Computed values

According to GGA-PBEsol, substitutional Ni on a Ti site at the C54 TiSi2(001)/Si-terminated 3C-SiC(111) coincidence interface (area per solute 0.59 nm², commensurate at 3:7 surface cells, twist angle of 10.7°, in-plane strains of 1.6% and 1% in SiC, lattice axes labelled a < b < c) (remark: not checked against measurements; an idealized interface, with no sites tried inside the SiC) has a segregation energy from a substitutional site in bulk TiSi2 (negative if bound) (most stable site) of -1.51 eV.